Computed values

With DFT (r2SCAN), we obtain for rock salt ZnO with Ga on 8.33% of the cation sites and compensating vacancies on 4.17% of the cation sites (stress-free, one quasi-random Zn42Ga4O48 cell) an a of 4.257 angstrom.

With RPBE ΔSCF on r²SCAN+rVV10 geometries, we obtain for a C atom (in CH3; bonded to 3 H, and to 3 W of the surface; one of 2 alike) of the adsorbed product of the step AlMe2* → AlMe* + Me* (earlier: AlMe3 monomer dissociates at its bond to Me) on W(110) (clean surface) (at a coverage of 0.88/nm²) (remark: not checked against measurements; the product may have lower forms) a C 1s CLS (reference: C bonded to 3 H and Al in TMAl gas, WF of the adsorbate-free surface added) of -0.25 eV.

With DFT (r2SCAN), we obtain for a Ga atom (neighbours O at 1.87, 1.87 and 1.88 Å; H at 1.58 Å; nearest metal Ga at 3.04 Å; 1.58 Å from the defect) at an O vacancy holding one H (charge +1; as H on metal; the missing O was bonded to 2 Ga and 1 Zn; nearest metals Ga at 1.7 Å, Zn at 2.2 Å, Ga at 2.2 Å, Zn at 2.8 Å and Ga at 3.2 Å) in amorphous In-Ga-Zn oxide (In:Ga:Zn = 2:3:1) (remark: not checked against measurements; a learned potential made the glass; includes a lasting rearrangement of the glass; without the cell's charged background, about 0.2 eV higher per unit of positive charge; with the core hole its sign may differ) an initial-state Ga 1s binding energy relative to the average for gallium in the defect-free film of 0.34 eV and a Ga 1s BE shift (initial state only, same atom, defective minus pristine) of 0.11 eV.

With RPBE on r²SCAN geometries, we obtain for substitutional Ge on the Ti site in amorphous Ti₃₈B₂₅N₃₇ (arithmetic mean over sites) (remark: not checked against measurements; a learned potential made the glass; other atoms move most in some hops; some hops don't start from their lowest state; sites were chosen for an easy hop of the host's atom) a jump barrier into an adjacent titanium vacancy of 0.44 eV and a vacancy-assisted diffusion activation energy measured from the Ti self-diffusion value (difference of migration barriers, less the binding to the vacancy) of -0.84 eV.

Calculations on the step HI* → H* + I* on the Si-terminated NiSi₂(111) surface with an I precoverage of 6.9 nm⁻² (surface cell area 1.15 nm²) with harmonic transition-state theory on r²SCAN+rVV10//rev-vdW-DF2 (remark: the same calculation in rev-vdW-DF2 missed its lab check on clean surfaces' barriers) yield a log10 of the reverse rate coefficient in s⁻¹ per surface site at 300 °C, for unit coverages of the reacting species of 0.0.

Calculations on the reactant complex of the gas-phase ligand exchange TaCp(CO)4 + AlCl3 → TaCl(CO)4 + AlCpCl2 (total electron spin 0) with ωB97M-V//ωB97X-D3(BJ) (remark: not checked against measurements) yield an enthalpy relative to the separated reactants at 298 K of -79.6 kJ/mol.

Calculations on a Cd_Nb center in Nb in Im3̄m with PBEsol on r²SCAN geometries (remark: not checked against measurements) yield a solution energy of Cd relative to bulk Cd of 0.33 eV.

Calculations on an Al_In center in bixbyite In₂O₃ in Ia3̄ (charge state 0, S₆ symmetry) with RPBE at r²SCAN's lattice yield a ⟨d(Al–O)⟩ over 6 O neighbors of the defect Al of 1.979 angstrom.

Calculations on the reaction N-WF3(NH2)2* + NH3 → N-WF2(NH2)3* + HF (co-reactant's ligand exchange; following N-H* + WF6 → N-WF5* + HF and then N-WF5* + NH3 → N-WF4(NH2)* + HF and then N-WF4(NH2)* + NH3 → N-WF3(NH2)2* + HF; the grafted W is bonded to one N of the surface; one surface proton has also moved) on (0001) face of β-Si₃N₄ bearing 6.0 NH₂ and 6.0 NH per 100 Å² (1.50 nm² supercell) with rev-vdW-DF2//r²SCAN+rVV10 (remark: r2SCAN+rVV10 missed its lab check on barriers; a higher saddle may lie on the way; other bonds change too) yield an energy barrier relative to the adsorbed reactants of 0.91 eV and an overall activation energy (maximum energy increase from any state to any later state, including desorption) of 1.68 eV.

Calculations on a single Ir atom adsorbed at a close-packed step of Ag(100) with transition-state theory on r²SCAN+rVV10 (remark: this method missed its lab check on barriers; the adatom is metastable, as it's lower once it enters or rearranges the surface) yield an adatom jump rate per path on the terrace at 25 °C of 1.1e-05 s⁻¹, an adatom jump rate per path on the terrace at 100 °C of 0.037 s⁻¹, an adatom jump rate per path on the terrace at 250 °C of 370 s⁻¹ and an adatom jump rate per path on the terrace at 400 °C of 62000 s⁻¹.

With TASK, we obtain for a Ge vacancy near the interface of pseudomorphic Ge on Si(001) (5.1 Å into the Ge from interface 1, at a site bonded to 4 Ge) (remark: one site in one model; shallow levels aren't counted) a preferred charge state for a Fermi level at the Ge valence-band edge of -1 e and a charge state of lowest formation energy at the Ge conduction band minimum of -2 e.

With r²SCAN on r²SCAN+rVV10 geometries, we obtain for a Cl atom (in Cl3Ge; bonded to Ge, and to Hf of the surface; one of 2 alike) of reacted GeCl4 (split into Cl3Ge (on Hf and O) and Cl (on Hf)) on bare monoclinic HfO2(-111) (coverage 0.76 per nm²) (remark: other products may be lower) a ground-state Bader charge of Cl of -0.54 e, a final-state Bader charge of Cl, including the core-hole charge of 0.10 e, a Bader electron gain ΔN of the adsorbate in response to core ionization (overestimates the transferred charge) of 0.19 and a CLS_max − CLS_min for Cl 2p3/2 over like atoms (initial state) of 0.23 eV.

Calculations on the La_Zr-N_O associate in monoclinic ZrO₂ in P2₁/c (charge +3, spin 1/2, on the O site with 3 Zr at a mean 2.09 Å, about C1 symmetry, nucleus: O with 4 Zr at 2.11 to 2.29 Å, 2.56 Å from the atom with the most spin) with hybrid DFT (HSE06) yield an a_iso(¹⁷O) of -9.28 MHz, a ¹⁷O anisotropic HFCC A_aniso (A∥ = A_iso + 2A_aniso) of -2.95 MHz, a ¹⁷O quadrupolar coupling constant CQ of -0.90 MHz, an electric field gradient asymmetry parameter of 0.51, a spin density integrated over the atom's Voronoi cell of 0.017 electrons and a s-orbital spin population in the atom's PAW sphere of 0.001 electrons.

With r²SCAN ΔSCF on r²SCAN+rVV10 geometries, we obtain for a C atom (in CH3; bonded to 3 H, and to Ge of the surface) of reacted GaMe3 (split into C2H6Ga (on Ge) and CH3 (on Ge)) on H-terminated Ge(100)-(2×1) (one H per dimer atom) (at a coverage of 0.78/nm²) (remark: not checked against measurements; other products may be lower) a C 1s XPS chemical shift vs. gas-phase Ga(CH3)3 (C bonded to 3 H and Ga) of -0.55 eV, a ground-state (initial-state) contribution to the C 1s CLS relative to C bonded to 3 H and Ga in gas-phase GaMe3 of 1.50 eV and a final-state effect on the carbon 1s binding-energy shift relative to carbon bonded to 3 H and Ga in gas-phase trimethylgallium of -2.05 eV.

Calculations on the band of the rock of CH3 bonded to C (mixed with the rock of CH3 bonded to N; the 2nd highest in wavenumber of 4 such; 4 modes per cell) at the reacting site after the step O-H* + Hf(NEtMe)4 → O-Hf(NEtMe)3* + HNEtMe on amorphous SiO₂ surface with 4.1 OH groups per nm² (cell area 1.5 nm²) with r²SCAN+rVV10 (remark: one small patch, and a learned potential made the glass; the product may have lower forms) yield a contribution of the assigned motion to the band of 31 %.

With r²SCAN+rVV10//rev-vdW-DF2, we obtain for the elementary step CH₂CO* + * → CH₂* + CO* on Rh(100) (remark: not checked against measurements) a reaction energy for separately adsorbed reactants and products of -0.45 eV.

Calculations on an O atom (bonded to C and Ti; accepting 2 H bonds from O; one of 4 alike) of intact adsorbed Ti(OiPr)4 on hydroxylated α-Al2O3(0001), with 15.3 bridging OH per nm² (coverage 0.73 per nm²) with r²SCAN ΔSCF on r²SCAN+rVV10 geometries (remark: not checked against measurements) yield an initial-state part of the O 1s shift (relative to O bonded to C and Ti in gaseous Ti(OiPr)4) of 0.13 eV.

Calculations on H₃PO₄-mediated In–O bond scission in the In₂O₃ model cluster InF₂(H₂O)-OIn(OH)₂(H₂O) in water (extra explicit waters: 3, etchant: 1 M, path: new group binds to the metal first) with B3LYP-D4/C-PCM (remark: this method missed its lab check; the metal has fewer neighbors than in many solids, so may react far more easily than its film; the metal may hold too few waters; ωB97M-V's barriers on metals are below measured ones; forms with a further bridge, which can be much lower, were left out) yield a rise in G at 25 °C evaluated between the same two points as the ωB97M-V barrier of 30.4 kJ/mol.

With DFT (r2SCAN), we obtain for Li diffusion via vacancies in Mo₂C in Pbcn (on the Mo site, paired with a V_Mo, axes a < c < b) (remark: not checked against measurements; activation energies built on it missed their lab check) an energy barrier for migration parallel to [100] of 2.96 eV, an upper-bound migration barrier for diffusion in the (010) plane of 3.02 eV, an upper limit on the migration energy for diffusion in all three dimensions of 3.03 eV and a highest saddle-point energy for solute jumps, relative to the most stable solute–vacancy pair of 1.40 eV.

With DFT (LDA), we obtain for monoclinic (P21/c) HfO2 with Gd on 12.5% of the cation sites and F on 6.25% of the anion sites (stress-free, one quasi-random Hf28Gd4O60F4 cell) (remark: not checked against measurements) a minimum pseudocubic lattice parameter of 5.122 angstrom, an intermediate-length cell edge in the pseudocubic setting of 5.171 angstrom and a pseudocubic long-axis length of 5.268 angstrom.

Calculations on the reaction TaF5* → TaF4* + F* on Si-terminated TaSi2(10-12) precovered with 11.8 Si per nm² (1.53 nm² cell) with harmonic transition-state theory on RPBE//rev-vdW-DF2 (remark: may be too fast, as any rise to the separated fragments isn't counted) yield a log10 of the forward rate coefficient in s⁻¹ at 200 °C of 8.7, a log10 of the forward rate coefficient in s⁻¹ at 300 °C of 9.2, a log10 of the forward rate coefficient in s⁻¹ at 400 °C of 9.6 and a reactive sticking coefficient at 300 °C (log10) of -5.3.

With r²SCAN on HSE06 geometries, we obtain for the S_Si-Niᵢ associate in diamond cubic Si (charge +1, spin 1/2, about C1 symmetry, nucleus: Si with 4 Si at 2.35 to 2.36 Å, 4.64 Å from the atom with the most spin) a spin density integrated over the atom's Voronoi cell of 0.027 electrons.

Calculations on Te on As's site at the Ga core of the perfect 60° dislocation in GaAs in F-43m (Burgers vector 1/2⟨110⟩, line along ⟨110⟩, glide plane (111), core structure: glide set, with a 5/7 ring and a single period, one defect per 16.0 Å of line) with HSE06 on r²SCAN geometries (remark: the same calculation in r2SCAN missed its lab check in Si; includes the potential of a charged line, which depends on the cell) yield a defect–dislocation interaction energy, attraction counted as positive, Fermi energy 0.17 eV above the valence band edge of 0.29 eV and a defect–dislocation interaction energy, attraction counted as positive, Fermi energy 1.08 eV above the valence band edge of 0.53 eV.

Calculations on interstitially incorporated Pd in amorphous Ta₇₅Si₂₅ (relaxed from the largest voids, site-averaged) with RPBE on r²SCAN geometries (remark: the same calculation in r2SCAN missed its lab check; a learned potential made the glass; single hops understate the barrier to diffusion) yield a minimum single-hop barrier of 0.75 eV and a solution energy at the saddle point of the lowest-barrier hop, relative to bulk Pd of 1.32 eV.